Computed values

adsorbed cyclopentadiene (C5H6) on Mo(321) by RPBE//rev-vdW-DF2 (remark: the same calculation in rev-vdW-DF2 missed its lab check on binding energies) => harmonic Gibbs free energy of adsorption at 10 Pa and 200 °C -0.11 eV, harmonic Gibbs free energy of adsorption at 10 Pa and 300 °C 0.16 eV, harmonic Gibbs free energy of adsorption at 10 Pa and 400 °C 0.43 eV